{"compound": "chromium(II) fluoride", "space_group": "Pbca", "measured": "CrF2 (P21/c): formation enthalpy = -757 kJ/mol (298 K)", "method": "r2SCAN+U", "heat of formation [eV atom⁻¹]": -2.7}
{"compound": "rutile ruthenium dioxide", "measured": "formation enthalpy = -305 kJ/mol", "method": "DFT (r2SCAN)", "heat of formation [eV atom⁻¹]": -1.2}